formula & space group & case & theory & remark & result \\
\hline
p(2×2) asymmetric-dimer phase of clean Si0.5Ge0.5(100) & - & C atom (in C2H6N; bonded to 3 H and N; one of 2 alike) of reacted SiMe2(NMe2)2 (split into C4H12NSi (on Ge and Si) and C2H6N (on Si)), adsorbate coverage of 0.82 per nm² & PBEsol ΔSCF on r²SCAN+rVV10 geometries & its lab check passed, but had no case like this; one random arrangement of the alloy; other products may be lower & C 1s core-electron binding energy (CEBE) from the adsorbate-free substrate's vacuum level on a scale anchored to one measured line 290.27 eV \\
NiSi2 & Fm-3m & W on Si's site & PBEsol & not checked against measurements; the real crystal may never be dilute in its defects & defect formation energy relative to the lowest-energy W site at the Ni-rich limit where a native defect becomes spontaneous 0.78 eV; defect formation energy relative to the lowest-energy W site at the Si-rich limit where a native defect becomes spontaneous 2.50 eV; formation energy relative to the most stable W site, at the midpoint of the chemical potential range 1.43 eV \\
clean Ru(0001) & - & reaction [C4H9S]* + Hf(NO3)4 → NO3* + [C4H9S]Hf(NO3)3 at a full inhibitor layer of butanethiol (bound by BuSH → C4H9S* + ½ H2; 5.7 per nm²), less one molecule per cell,, 1.57 nm² supercell & rev-vdW-DF2//r²SCAN+rVV10 & not checked against measurements; from a constrained structure, not a true saddle; the top may be a constrained point on the way into the layer & transition-state energy relative to the separated reactants 0.17 eV \\
W5Si3 & I4/mcm & interstitial Cl & PBEsol + defect scattering theory & not checked against measurements; a host atom left its site as it relaxed; spin-orbit coupling would change it & direction-averaged residual resistivity per atomic percent in the dilute limit 68.3 μΩ cm per at.% \\
the gas-phase reaction RuI4 → RuI3 + I & - & - & CCSD(T)//PBE0-D3(BJ) & not checked against measurements; the program warned about an electronic state & BDE at 298 K 185.6 kJ/mol \\
F2 adsorbed on the clean C54 TiSi2(001) surface & - & coverage 0.64 per nm², reacted: split into 2 × F (on Ti), 1 F-F bond opened & r²SCAN+rVV10 & the thin slab distorts; the surface is metastable, as it has a lower form & nonlocal dispersion contribution to the adsorption energy -0.09 eV \\
the reaction Ni(PF3)4* → Ni(PF3)3* + PF3* on Al/Ni-terminated NiAl(110) precovered with 4.9 Al(CH3) per nm² & - & 1.64 nm² cell & harmonic transition-state theory on r²SCAN+rVV10//rev-vdW-DF2 & the same calculation in rev-vdW-DF2 missed its lab check on clean surfaces' barriers; any barrier to entering the layer is left out; only an estimate, as no saddle converged & log10 of the reactive sticking coefficient at 300 °C, neglecting site blocking by the layer -5.2 \\
Ca-doped antipolar orthorhombic Pbca HfO2 with 3.12% Ca on the cation sites and 1.56% charge-compensating O vacancies on the O sites & - & -2% biaxial strain relative to the polar phase's (001) plane, lowest-energy orientation for this phase, one Hf31CaO63 SQS cell & PBEsol & not checked against measurements & shortest axis of the pseudocubic unit cell 4.921 angstrom; intermediate pseudocubic lattice parameter 5.128 angstrom; longest pseudocubic lattice parameter 5.235 angstrom \\